Calculated properties

## Ti3GeC(110) slab [Cmcm, No. 63], 6.0 Å film
r2SCAN results
DOS near EF (about ±0.2 eV): 0.781 states/eV per atom

## PdNi2Sn4(001) slab [C2/m, No. 12], 15.2 Å film
r2SCAN results
DOS near EF (about ±0.2 eV): 0.541 states/eV per atom

## NiSe [R-3m, No. 166], 2D sheet, 3 layers
LDA results
DOS near EF (about ±0.2 eV): 0.758 states/eV per atom

## Pt2Pd7(11-20) slab [P-31m, No. 162], 9.5 Å film
TM results
DOS near EF (about ±0.2 eV): 1.963 states/eV per atom

## LaNi4In6(001) slab [I-42m, No. 121], 14.2 Å film
BEEF-vdW results
DOS near EF (about ±0.2 eV): 0.746 states/eV per atom

## Ti2TaNb8(100) slab [C2/m, No. 12], 11.6 Å film
HISS results
DOS near EF (about ±0.2 eV): 0.922 states/eV per atom

## Pt3Cu4(001) slab [C2/m, No. 12], 12.2 Å film
HSE06 results
DOS near EF (about ±0.2 eV): 0.302 states/eV per atom

## Pd7AlGe2(100) slab [I4/mmm, No. 139], 8.0 Å film
HSE06 results
DOS near EF (about ±0.2 eV): 0.269 states/eV per atom

## FeCo6Pd [P3m1, No. 156]
r2SCAN results
DOS near EF (about ±0.2 eV): 0.581 states/eV per atom
spin polarization near the Fermi level: -54.22 %
maximum site-projected spin moment: 2.890 Bohr magnetons

## NiHfAs2 [Pnma], (001) surface, 13.0 Å film
LDA results
DOS near EF (about ±0.2 eV): 0.604 states/eV per atom

## Ta5W4Zn, (101)-oriented slab, about 13 Å thick ({510} on the underlying cubic axes), with Hf for the outermost Ta
vdW-DF3-opt2 results
DOS near EF (about ±0.2 eV): 0.738 states/eV per atom

## La4YGa5(110) slab [P4/mmm, No. 123], 7.8 Å film
PBEsol results
DOS near EF (about ±0.2 eV): 1.155 states/eV per atom

## Sc6Si2C(111) slab [Fm-3m, No. 225], 20.0 Å film
HSE06 results
DOS near EF (about ±0.2 eV): 0.744 states/eV per atom

## As [P-3m1, No. 164]
LDA+SOC results
DOS near EF (about ±0.2 eV): 0.155 states/eV per atom
Fermi-surface average of vF: 5.919 10⁵ m/s

## Mg5In(100) slab [Amm2, No. 38], 8.1 Å film
HSE06 results
remark: doubtful
DOS near EF (about ±0.2 eV): 0.303 states/eV per atom

## UCoAs2 [P4/nmm, No. 129]
LDA+SOC results
remark: doubtful
DOS near EF (about ±0.2 eV): 1.609 states/eV per atom
maximum site-projected spin moment: 0.779 Bohr magnetons
largest single-atom μ_orb (magnitude): 1.156 Bohr magnetons